{"formula": "Li2Yb8O9", "sg": "R-3m", "xc": "r2SCAN meta-GGA", "enthalpy of formation [eV atom⁻¹]": -3.0}